Computed values

Q: What does GGA-PBEsol give for palladium diffusion in the Rh lattice (remark: the same calculation in r2SCAN missed its lab check)?
A: The energy barrier for migration of the pair formed by Pd on a Rh site and a Rh vacancy is 2.00 eV.

Task: estimate the r²SCAN result for a germanium vacancy close to the Ge(001)/Al2O3 interface (4.7 Å into the Ge from interface 1 (upper Ge(001) face against Al2O3), 4 Ge-bonded site, EF at VBM(Ge), Ge reservoir) (remark: one site in one model; includes a wider rearrangement of the stack; not converged with the cell's size; not checked against measurements).
Answer: formation energy of the -4 charge state 3.32 eV

Q: What does HSE give for S on O's site next to Ta on Hf's site in monoclinic HfO2 [P21/c] (charge -1, spin 1, on the O site with 3 Hf at a mean 2.08 Å, about C1 symmetry, nucleus: Hf with 6 O at 2.04 to 2.34 Å and 1 S at 2.37 Å, 4.41 Å from the atom with the most spin)?
A: The Voronoi atomic spin population ρ is 0.025 electrons, the l = 0 projected spin population in the atom's PAW sphere is 0.001 electrons, the l = 1 component of the spin population in the atom's PAW sphere is 0.001 electrons and the d contribution to the site's PAW-sphere spin magnetisation is 0.021 electrons.

Q: What does r²SCAN give for Ge on Si's site next to Hf on Si's site in beta-Si3N4 [P63/m] (net spin 1 μB at charge -1 and 0 μB at charge -2, in a metastable form at charge -1) (remark: it has rearranged away from the named sites; one charge is never the lowest (negative U); one vibration describes it poorly; such values missed their lab check)?
A: The Huang–Rhys S of the final charge state -1 after a vertical transition at the geometry of charge state -2 is 54, the ħΩ (charge -1, -1/-2 configuration coordinate) is 21 meV, the Huang–Rhys S of the final charge state -2 after a vertical transition at the geometry of charge state -1 is 62, the ħΩ (charge -2, -1/-2 configuration coordinate) is 18 meV, the spectral width of the emission at T = 0 K (e⁻ capture, initial q = -1) is 0.40 eV and the 0 K emission peak width (FWHM) for capture of a VBM hole by the -2 charge state is 0.40 eV.

Q: What does r²SCAN+rVV10 on rescaled r²SCAN geometries give for one H atom captured by the Si monovacancy in MoSi2 [I4/mmm] (remark: not checked against measurements)?
A: The log10 of the vacancy concentration per host atom required to trap 50% of the H at 100 °C is -23.4, the log10 of the vacancy concentration per host atom required to trap 50% of the H at 400 °C is -13.2 and the log10 of the vacancy concentration per host atom required to trap 50% of the H at 800 °C is -8.6.

Q: What does ωB97M-V//r²SCAN+rVV10 give for InMe3 adsorbed on α-cristobalite SiO2(101) with 4.9 OCH3 per nm² (coverage 0.61 per nm², reacted: split into InC2H6 (on O) and C2H6 (with CH3 from the surface, unbound), 1 In-C bond opened) (remark: not checked against measurements; other products may be lower)?
A: The reactive adsorption energy from the gas (negative if exothermic) is -2.35 eV.

Q: What does DD-PBE0 on HSE06 geometries give for Mg on Ga's site next to Mn on Ga's site in wurtzite GaN [P63mc] (charge +1, spin 1, about Cs symmetry, nucleus: N with 1 Mn at 1.76 Å, 2 Ga at 2.02 Å and 1 Mg at 2.14 Å, 1.76 Å from the atom with the most spin) (remark: the sign means little, as η is near 1)?
A: The ¹⁴N nuclear quadrupole coupling constant is 1.40 MHz.

Q: What does harmonic transition-state theory on r²SCAN+rVV10//rev-vdW-DF2 give for *CH3C(CH2)O → *CH3C(CH)O + *H over Pt(111) (remark: the same calculation in rev-vdW-DF2 missed its lab check on barriers)?
A: The log10 of the rate constant of the forward reaction in s⁻¹ at 200 °C is 8.6, the log10 of the rate constant of the forward reaction in s⁻¹ at 300 °C is 9.4, the log10 of the rate constant of the forward reaction in s⁻¹ at 400 °C is 10.0 and the log10 kb (s⁻¹ per site, unit coverages) at 300 °C is 6.0.

Q: What does GGA-PBEsol give for interstitial boron at the metastable variant of the coincidence interface of θ-phase CuAl2(001) with Al termination and TaN(0001) with the WC structure and N termination (interfacial solute density of one atom per 1.08 nm², 3:15 surface cells in coincidence at 15°, TaN side strained by 0.1% and -3.7%) (remark: not checked against measurements; an idealized interface, with no sites tried inside the TaN; the clean interface may be only metastable; a lower structure may exist)?
A: The segregation energy at the most stable site, relative to an interstitial site in bulk CuAl2 (negative = favourable) is -0.63 eV.

Q: What does r²SCAN with HSE06 band edges give for Sc_Al in luzonite Ga0.75Al0.25As (chemically ordered alloy)?
A: The sole stable charge state is 0.00 e.

Task: estimate the LAK on r²SCAN geometries result for an O atom (bonded to 1 In and 2 Ga at 1.81 to 2.22 Å) in amorphous indium-gallium oxide (1:5 In:Ga) (sample 3, generated by quenching, no defect introduced) (remark: such values missed their lab check; a learned potential made the glass).
Answer: NQCC C_Q for ¹⁷O -1.54 MHz

Task: estimate the optB88-vdW//rev-vdW-DF2 result for CH3 adsorbed on Ir(100) (surface cell area 1.19 nm²) (remark: at best metastable in rev-vdW-DF2; a forced packing, past saturation).
Answer: average E_ads at 13.4 adsorbates/nm², negative for exothermic adsorption -1.19 eV